trigonal ordered W$_{0.5}$Mo$_{0.5}$Ru$_{3}$ (No. 164), (10$\bar{1}$0) slab, 9.4 Å thick layer by r2SCAN+SOC -> work function φ 4.40 eV
monoclinic Zn$_{4}$Pd$_{3}$Mg$_{2}$ (No. 12), (001) slab, 15.0 Å thick layer by DFT (r2SCAN) -> work function φ 4.47 eV